Calculated properties

## molybdenum (Im3̄m, #229), (100) cleavage with Ru replacing Mo atoms at the fracture plane, 2.52 Ru atoms/nm² (1 per 4 primitive surface cells), charge-neutral supercell, cleaved between atomic layers 1.58 Å apart
RPBE on rescaled r2SCAN geometries results
remark: the same calculation in r2SCAN missed its lab check; may be of another magnetic state
segregation energy per Ru atom from the bulk to the relaxed fracture surface (negative for an embrittler): -1.19 eV
relative change in relaxed work of separation with respect to the pure crystal: -8.0 %

## copper (Fm3̄m, #225), (111) cleavage with Ru replacing Cu atoms at the fracture plane, 9.04 Ru atoms/nm² (1 per 2 primitive surface cells), charge-neutral supercell, cleaved between atomic layers 2.06 Å apart
RPBE on rescaled r2SCAN geometries results
remark: the same calculation in r2SCAN missed its lab check
segregation energy per Ru atom from the bulk to the relaxed fracture surface (negative for an embrittler): 0.29 eV
relative change in relaxed work of separation with respect to the pure crystal: 18.0 %

## titanium nitride (Fm3̄m, #225), (100) cleavage with Ru replacing Ti atoms at the fracture plane, 2.79 Ru/nm² (1 per 4 in-plane primitive cells), charge-neutral cell, cleaved between planes 2.12 Å apart, Ti and N in the outermost layer of both faces
PBEsol on rescaled r2SCAN geometries results
remark: not checked against measurements; may depend on the slab's thickness
segregation energy per Ru atom from the bulk to the relaxed fracture surface (negative for an embrittler): -0.40 eV
relative change in relaxed work of separation with respect to the pure crystal: -6.1 %
relaxed W_sep (total for the two surfaces): 2.80 J/m^2